{"compound": "amorphous SiO2 surface carrying 4.1 × 10¹⁴ OH/cm²", "system": "band of the rock of CH3 bonded to N (the lower in wavenumber of 2 such; 3 modes per cell) at the reacting site after the step O-H* + Hf(NEtMe)4 → O-Hf(NEtMe)3* + HNEtMe, A_cell = 1.5 nm²", "method": "rev-vdW-DF2", "remark": "not checked against measurements; one small patch, and a learned potential made the glass; the product may have lower forms", "infrared intensity (per cell, field normal to the surface) [km/mol]": 1.4}
{"compound": "amorphous InGaZnO4 surface carrying 6.9 × 10¹⁴ OH/cm²", "system": "band of the Ga-F stretch of F bonded to Ga and W (mixed with the Zn-O stretch of OH bonded to two Zn; one mode per cell) at the reacting site after the step O-H* + WF6 → O-WF5* + HF, A_cell = 1.2 nm²", "method": "rev-vdW-DF2", "remark": "not checked against measurements; one small patch, and a learned potential made the glass; the product may have lower forms; less sure, as it couples to atoms that were held", "infrared intensity (per cell, field normal to the surface) [km/mol]": 1.9}
{"compound": "β-Si3N4(0001) surface terminated with 6.0 NH2 and 6.0 NH per nm²", "system": "band of the symmetric C-H stretch of CH2 bonded to two C (mixed with the C-H stretch of CH2 bonded to two C; one mode per cell) at the reacting site after the step Ru(chd)(CO)3 → Ru(chd)(CO)2* + CO (chd = 1,3-cyclohexadiene), A_cell = 1.5 nm²", "method": "r2SCAN+rVV10", "remark": "not checked against measurements; the product may have lower forms", "infrared intensity (per cell, field normal to the surface) [km/mol]": 0.5}
{"compound": "Si(110) slab with H atoms on the remaining surface sites", "system": "band of the bend of SiH bonded to Ge and two Si (mixed with the bend of SiH bonded to three Si; 3 modes per cell) beside the reacting site before the step SiH2Cl2(g) → SiHCl2* + H* (at two bonded surface atoms (bare Ge and bare Ge)), A_cell = 1.3 nm²", "method": "DFT-PBEsol", "remark": "not checked against measurements; rough, from few k-points", "infrared intensity (per cell, summed over both in-plane directions) [km/mol]": 830}